CoNiCu (space group P3m1) by PET-OMat-S (machine-learned potential) -> shear modulus (Hill average) 75.50 GPa, Young's modulus (Hill average) 198.3 GPa, elastic constant C11 311.6 GPa, elastic constant C12 129.0 GPa, elastic constant C13 98.55 GPa, elastic constant C33 319.5 GPa
CsK₃Hg₄Sb₄ (space group P2/m) by SevenNet-0+D3(BJ) (machine-learned potential) -> shear modulus (Hill average) 7.64 GPa, Young's modulus (Hill average) 20.39 GPa